Computed values

r²SCAN run on Ba4CaCu3O9 (Pm-3n, #223) finished: bulk modulus = 105 GPa
r²SCAN run on BeO4Zn3 (Pmn21, #31) finished: mean Bader basin volume (Zn) = 10.1 Å³, mean Bader basin volume (Be) = 1.4 Å³, mean Bader basin volume (O) = 12.7 Å³
r²SCAN run on O5SiZn2 (Imm2, #44) finished: distance to the next valence band = 0.94 eV
r2SCAN+rVV10 run on Cs3K2AgCl6 (C2/m) finished: energy of formation = -2.0 eV/atom
r2SCAN+U+rVV10 run on Br6CrSnTl (P312, #149) finished: field gradient Vzz (Sn) = 2.82 ×10²¹ V/m², field gradient's asymmetry (Sn) = 0.03, field gradient Vzz (Br) = -21.9 ×10²¹ V/m², field gradient's asymmetry (Br) = 0.95, quadrupole coupling size (Br) = 164 MHz, highest NQR line (Br) = 93.4 MHz
r2SCAN+rVV10 run on Ir3La8PtTe4 (R-3m, #166) finished: mean interband ε2 from 800 to 2500 nm = 8.2
r2SCAN shifted to the HSE06 gap run on MgNd2O6Sn (P21/c, #14) finished: refractive index at 589 nm (nearly perpendicular to the ab plane) = 1.98, refractive index at 589 nm (along b) = 2.01, refractive index at 589 nm (at 6° from a) = 2.02
r2SCAN+U run on Ca2LuWO6 (C2/m) finished: energy above hull = 61 meV/atom, density = 6.89 g/cm³